Simulation summary

r²SCAN+rVV10 gives triclinic C₁₁H₁₉NO₄ (space group P1, No. 1) an average Bader volume of C of 7.6 Å3, an average Bader volume of H of 6.3 Å3, an average Bader volume of O of 16.6 Å3 and an average Bader volume of N of 11.1 Å3.
r²SCAN gives HfTiMn2 (space group Fm-3m) an average Bader volume of Hf of 16.2 Å3, an average Bader volume of Ti of 11.9 Å3 and an average Bader volume of Mn of 18.5 Å3.
r²SCAN+rVV10 gives monoclinic Ba₆AgI₅ (space group C2/m, No. 12) an average Bader volume of Ag of 53.8 Å3, an average Bader volume of Ba of 32.2 Å3 and an average Bader volume of I of 51.5 Å3.
r²SCAN gives monoclinic CuZnGaSe₃ (space group Cm, No. 8) an average Bader volume of Cu of 15.3 Å3, an average Bader volume of Zn of 14.7 Å3, an average Bader volume of Ga of 14.9 Å3 and an average Bader volume of Se of 29.4 Å3.
r²SCAN+rVV10 predicts that TlCaAsCl6 (space group P312) has an average Bader volume of Tl of 32.5 Å3, an average Bader volume of Ca of 13.2 Å3, an average Bader volume of As of 14.0 Å3 and an average Bader volume of Cl of 33.5 Å3.
r²SCAN+rVV10 predicts that orthorhombic SnGeSe₂ (space group Pmc2₁, No. 26) has an average Bader volume of Sn of 23.5 Å3, an average Bader volume of Ge of 20.4 Å3 and an average Bader volume of Se of 28.7 Å3.
r²SCAN gives monoclinic NH₄NaLi₂(SO₄)₂ (space group C2, No. 5) an average Bader volume of Na of 9.0 Å3, an average Bader volume of Li of 3.0 Å3, an average Bader volume of N of 16.0 Å3, an average Bader volume of H of 2.7 Å3, an average Bader volume of S of 3.5 Å3 and an average Bader volume of O of 17.2 Å3.
r²SCAN predicts that rhombohedral Sc₈C₃O (space group R3̄m, No. 166) has an average Bader volume of Sc of 13.7 Å3, an average Bader volume of C of 18.5 Å3 and an average Bader volume of O of 13.5 Å3.
r²SCAN+rVV10 gives orthorhombic C₆H₇ClIN (space group Pca2₁, No. 29) an average Bader volume of C of 11.3 Å3, an average Bader volume of H of 5.0 Å3, an average Bader volume of N of 13.9 Å3, an average Bader volume of I of 47.1 Å3 and an average Bader volume of Cl of 37.4 Å3.
r²SCAN+rVV10 gives triclinic C₁₉H₃₈O₇ (space group P1, No. 1) an average Bader volume of C of 7.2 Å3, an average Bader volume of H of 5.1 Å3 and an average Bader volume of O of 16.9 Å3.
r²SCAN predicts that tetragonal WFePd₆ (space group P4/mmm, No. 123) has an average Bader volume of W of 13.8 Å3, an average Bader volume of Fe of 11.4 Å3 and an average Bader volume of Pd of 15.4 Å3.
r²SCAN+rVV10 predicts that rhombohedral Yb₂PI (space group R3̄m, No. 166) has an average Bader volume of Yb of 17.2 Å3, an average Bader volume of P of 32.6 Å3 and an average Bader volume of I of 40.6 Å3.
r²SCAN predicts that tetragonal BaCa₂Ag₃ (space group P4/mmm, No. 123) has an average Bader volume of Ba of 29.5 Å3, an average Bader volume of Ca of 15.3 Å3 and an average Bader volume of Ag of 35.3 Å3.
r²SCAN predicts that trigonal RbKTcF₆ (space group P3̄1c, No. 163) has an average Bader volume of Rb of 26.4 Å3, an average Bader volume of K of 20.8 Å3, an average Bader volume of Tc of 10.5 Å3 and an average Bader volume of F of 16.2 Å3.
r²SCAN gives tetragonal Fr₃OsF₇ (space group P4/mbm, No. 127) an average Bader volume of Fr of 39.2 Å3, an average Bader volume of Os of 11.7 Å3 and an average Bader volume of F of 15.9 Å3.
r²SCAN gives monoclinic Zr₃Fe (space group C2/m, No. 12) an average Bader volume of Zr of 19.7 Å3 and an average Bader volume of Fe of 21.7 Å3.